Compound	Space group	System	Method	Result
gaseous dmap	-	name: 1-dimethylamino-2-propoxyl radical	ωB97X-D3(BJ)	zero-point energy 4.612 eV
wurtzite AlN	P63mc	Be on Al's site, charge -1	r2SCAN meta-GGA	on-site force constant of Be (softest direction) 9.3 eV/Å²; on-site force constant of Be (intermediate direction) 9.3 eV/Å²; on-site force constant of Be (stiffest direction) 9.5 eV/Å²